| Compound | Symmetry | Method | Result |
|---|---|---|---|
| tetragonal Au₄NbV₃ | I4/mmm | DFT-HSE06 | formation energy -0.2 eV per atom |
| rhombohedral Al₂LiNbO₆ | R3 | DFT-r2SCAN | total (electronic + ionic) dielectric constant 15 |